Simulation summary

[PBEsol] Pt₃Au₂(0001) (R-3m), 11.6 Å film (remark: doubtful: the average over energy may be far from the value at the Fermi level itself, and can even change the other way): density of states within about 0.2 eV of the Fermi level = 1.119 states/eV per atom
[r2SCAN] NaAlP₂Se₆, freestanding sheet: lattice constant a = 6.455 Å, height between the outermost atoms = 3.431 Å